Formula	Space group	System	Method	Remark	Overall reaction energy per atom removed [eV]
MgCl₂ bulk	R-3m	etch reaction MgCl2(s) + 2 NH3(g) → MgCl2(NH3)2(g)	rev-vdW-DF2//r2SCAN+rVV10	only r2SCAN+rVV10 has a lab check's verdict	0.20